First-principles data

| Crystal | Space group | System | Method | Computed widest gap near the Fermi level [eV] | Computed gap between filled and empty levels [eV] |
|---|---|---|---|---|---|
| rhombohedral Ti2ScLiO6 | R3 | Hf atom occupying a Ti lattice site (Hf_Ti) (6-fold site), 1 in 8 | HISS | 5.845 | 5.845 |